Simulation summary

crystal & space group & system & theory & remark & electron affinity χ [eV] & experiment \\
\hline
Mg₆S₃SeTe₂(101̄0) & #157 & 19.2 Å film & DFT (PBE) & - & 3.51 & - \\
BaTa₂O₆ (barium metatantalate) & #55 & (100) facet, 6.1 Å film & DFT (PBE) & - & 2.65 & - \\
BN (boron nitride) & - & substitutional S impurity at the N site in a sheet, 1 in 16 & r²SCAN+D3(BJ) & doubtful & 2.07 & - \\
HfO₂ (hafnium dioxide) & #29 & (100) facet, 5.2 Å film & DFT (PBEsol) & - & 3.38 & HfO2 (phase not stated): electron affinity = 2.5 eV \\
LuF₃ (lutetium trifluoride) & #164 & (101̄0) facet, 9.9 Å film & DFT (PBEsol) & - & 2.12 & - \\
AlAs₃In₂(100) & #119 & 8.4 Å film & DFT (PBEsol) & - & 4.05 & - \\
MoSeTe & #6 & nanosheet, 2 layers & HSE06 hybrid DFT & doubtful & 3.74 & - \\
S₆Sn₂Zr & - & nanosheet & DFT (PBEsol) & - & 5.80 & - \\
Cl₂Li₅N(112̄0) & #166 & 3.6 Å film & r2SCAN meta-GGA & - & 1.65 & - \\
YNbO₄ (yttrium orthoniobate) & #4 & (100) facet, 5.1 Å film & HSE06+D3(BJ)-ATM & - & 3.65 & - \\
As₂Ga₂In₃P₃(112̄0) & #160 & 6.1 Å film & DFT (PBEsol) & - & 4.74 & - \\
wurtzite zinc(II) sulfide(112̄0) & - & 7.6 Å film & DFT (PBEsol) & - & 3.47 & ZnS (cubic, F-43m): electron affinity = 3.9 eV (298 K) \\